Within r2SCAN linear response, tetragonal sodium manganese arsenide NaMnAs (space group P4/nmm) (transition: Néel) is found to have a Néel temperature in the mean-field approximation (linear response) of 1225 K and a Curie-Weiss temperature from linear response of -2442 K.
orthorhombic copper iron oxide CuFe₂O₄ (space group Imma) (transition: Néel) was studied in r2SCAN linear response, where its Néel temperature in the mean-field approximation (linear response) equals 1079 K and its Curie-Weiss temperature from linear response equals -1117 K.
monoclinic copper nickel oxide CuNi₄O₅ (space group C2/m) was studied in r2SCAN linear response, where its Néel temperature in the mean-field approximation (linear response) equals 512 K.
Within r2SCAN+U linear response, orthorhombic iron oxide Fe₂O₃ (space group Pmma) (transition: Néel) is found to have a Néel temperature in the mean-field approximation (linear response) of 1122 K and a Curie-Weiss temperature from linear response of -1003 K. Experiment gives Fe2O3 (hematite, R-3c) a Curie-Weiss temperature of -2000 K.
cubic CoO (space group Fm3̄m) (transition: Néel) was studied in r2SCAN+U linear response, where its Néel temperature in the mean-field approximation (linear response) equals 358 K and its spin-wave bandwidth (linear response) equals 73 meV.